{"formula": "(11-20)-oriented KPZn surface", "sg": "P6_3/mmc", "case": "10.1 Å thin film", "xc": "HISS", "calculated E_gap [eV]": 2.23}
{"formula": "(110)-oriented Al2GeTe surface", "sg": "I-42d", "case": "14.8 Å thin film", "xc": "PBEsol", "ionization potential [eV]": 4.82}
{"formula": "AlB2Ir5Mg2", "sg": "P4/mbm", "case": "Co(Ir) (4-fold site), substitution level 1/20", "xc": "HSE06", "remark": "doubtful: it includes the strain energy of another functional's geometry", "substitution energy [eV]": 1.05}
{"formula": "In5GaN4As2", "sg": "P1", "case": "Sn substituting for As (next to 1 Ga and 3 In), 1 in 4", "xc": "r2SCAN", "substitution energy [eV]": 1.82}
{"formula": "CdHg2MgTe4", "sg": "R3m", "xc": "r²SCAN+SOC", "remark": "doubtful: the gap is so narrow that the bands may be crossed or inverted", "calculated minimum vertical band gap [eV]": 0.095}
{"formula": "(110)-oriented Co2CuPt3 surface", "sg": "P4/mmm", "case": "7.6 Å thin film", "xc": "EV93", "electron work function [eV]": 4.40}
{"formula": "(11-20)-oriented IrNiSrZn surface", "sg": "R3m", "case": "6.3 Å thin film", "xc": "PBEsol", "electron work function [eV]": 3.86}
{"formula": "(11-20)-oriented RhTiZn surface", "sg": "P-3m1", "case": "8.7 Å thin film", "xc": "optPBE-vdW", "electron work function [eV]": 4.36}
{"formula": "(001)-oriented Al12Cr surface", "sg": "Im-3", "case": "7.5 Å thin film", "xc": "PBEsol", "specific surface energy [J/m^2]": 1.29}
{"formula": "(001)-oriented Na2O3Ti surface", "sg": "C2/c", "case": "10.0 Å thin film", "xc": "PBEsol+U", "remark": "doubtful: it includes the strain energy of another functional's geometry", "specific surface energy [J/m^2]": 1.08}
{"formula": "Co3Pt4W2", "sg": "C2/m", "xc": "HSE12", "density of states N(E) averaged over approximately E_F ± 0.4 eV [states/eV per atom]": 0.317, "spin polarisation of the electronic states near the Fermi level [%]": 11.64, "maximum local spin moment [Bohr magnetons]": 2.404}
{"formula": "(001)-oriented AlGa2 surface", "sg": "P4/mmm", "case": "12.2 Å thin film", "xc": "r²SCAN+D3(BJ)", "specific surface energy [J/m^2]": 0.75}
{"formula": "CuS4Sn2", "sg": "I4_1/amd", "case": "Zn(Cu), substitution level 1/4", "xc": "PBEsol", "substitution energy [eV]": -0.19}
{"formula": "IrRhW2", "case": "(110) film, ~8 Å thick, outermost Rh replaced by Cu", "xc": "HSE06", "calculated E_gap [eV]": 0.00}
{"formula": "(010)-oriented Rb2Se4Sn2Sr surface", "sg": "C2/m", "case": "8.4 Å thin film", "xc": "rMS-RPBEl", "ionization potential [eV]": 3.88}
{"formula": "FeCoNi3", "sg": "I4mm", "xc": "PET-OMat-S (machine-learned potential)", "lowest optical-branch frequency at the BZ center (negative for an imaginary mode) [1/cm]": 106.1}
{"formula": "Fe2Co3Sb4", "sg": "Cm", "xc": "PBEsol+DMFT", "maximum long-time d-shell magnetic moment in the paramagnetic phase [Bohr magnetons]": 2.210, "largest instantaneous d-shell magnetic moment [Bohr magnetons]": 2.525}
{"formula": "Ag2CaF8Zn", "sg": "C2/m", "case": "neutral V(Ag), 24-atom simulation cell", "xc": "PBEsol", "density of states N(E) averaged over approximately E_F ± 0.4 eV [states/eV per atom]": 0.328}
{"formula": "CLu4S3", "sg": "Cmmm", "xc": "r2SCAN", "average volume per atom [Å³/atom]": 18.5}
{"formula": "Hf2S4Se2Ta", "sg": "C2/m", "case": "sheet, layer number N = 1", "xc": "HSE06+D3(BJ)", "electron work function [eV]": 5.15}
{"formula": "MoN4Nb3", "sg": "Amm2", "case": "C(N) (next to 1 Mo and 5 Nb), x_C = 25%", "xc": "r2SCAN", "a [Å]": 2.952, "b-axis lattice constant [Å]": 5.721, "cell length c [Å]": 10.21, "average nearest-neighbor distance at the 6-coordinate dopant site [Å]": 2.219, "relative change in volume per atom [%]": 1.094}
{"formula": "RbKGe2H6", "sg": "Pm", "xc": "LAK", "calculated E_gap [eV]": 2.67}
{"formula": "CaYPt2", "sg": "P4/mmm", "case": "(110) surface, 7.3 Å film", "xc": "PET-OMat-S (machine-learned potential)", "specific surface energy [J/m^2]": 0.88}
{"formula": "(110)-oriented C5Ta3Zr2 surface", "sg": "I4/mmm", "case": "9.1 Å thin film", "xc": "optB86b-vdW", "density of states N(E) averaged over approximately E_F ± 0.2 eV [states/eV per atom]": 0.243}
{"formula": "TaNb2", "sg": "I4/mmm", "case": "(001) surface, 14.8 Å film", "xc": "PBEsol", "electron work function [eV]": 3.77}
{"formula": "MoO3-II", "sg": "P21/m", "case": "Sn substituting for Mo, 1 in 8", "xc": "r²SCAN+rVV10", "total spin magnetic moment of the cell [Bohr magnetons]": 2, "maximum local spin moment [Bohr magnetons]": 0.860}
{"formula": "Hf6CN5", "sg": "Cmmm", "case": "(010) surface, 20.4 Å film", "xc": "r2SCAN", "⟨d_NN⟩ [Å]": 2.231, "extent of the slab's atomic coordinates along the surface normal [Å]": 18.33, "shortest interatomic distance [Å]": 2.113}
{"formula": "VSe2", "sg": "C2/m", "xc": "PBEsol+DMFT", "maximum long-time d-shell magnetic moment in the paramagnetic phase [Bohr magnetons]": 0.570, "largest instantaneous d-shell magnetic moment [Bohr magnetons]": 1.931, "ratio of the quasiparticle effective mass to the band mass": 1.435}
{"formula": "Ca3PtGa3Sn2", "sg": "P-62m", "case": "(10-10) surface, 6.2 Å film", "xc": "PBEsol", "specific surface energy [J/m^2]": 0.86}
{"formula": "NbO9Sr3TaZn", "sg": "P3m1", "xc": "PBEsol", "E_f [eV atom⁻¹]": -2.86}
{"formula": "Ca2Au2Zn", "sg": "P4/mbm", "case": "(100) surface, 11.0 Å film", "xc": "r2SCAN", "calculated E_gap [eV]": 0.00}
{"formula": "SrHN", "sg": "Cmcm", "case": "(110) surface, 12.0 Å film", "xc": "PBEsol", "specific surface energy [J/m^2]": 0.52}